First-principles data

formula; space group; functional; energy of formation [eV/atom]
Ba2SnTiO6; Fm-3m; PBEsol; -2.77
CsRbSiBrI5; Imm2; PET-OMAD-S (machine-learned potential); -1.03